Calculated properties

triclinic ScGaAl6N8 (P1) | DFT (PBEsol) (remark: doubtful) | hole mass (harmonic mean over directions): 2.028 m_e